| Formula | Space group | Case | Method | Result |
|---|---|---|---|---|
| NiPt4Co3(100) surface | I4/mmm, tetragonal | 3.8-Å-thick slab | r2SCAN | mean distance to the nearest neighbour 2.559 Å; distance between the film's outermost nuclei 1.918 Å; shortest distance between two atoms 2.547 Å |
| Zr10AlSnSb4 | C2 | neutral Sb interstitial, 32-atom cell, from the pure elements | r2SCAN | defect formation energy 3.28 eV |
| AuBa2Sb | Fm-3m, cubic | - | HSE06 | shear modulus (Hill average) 19.04 GPa; Young's modulus (Hill average) 47.83 GPa; elastic constant C11 66.59 GPa; elastic constant C12 15.77 GPa; elastic constant C44 15.66 GPa; Poisson's ratio (Hill average) 0.256 |
| PdNiLa4N4 | Cmmm, orthorhombic | - | N12 | energy of formation -1.03 eV/atom |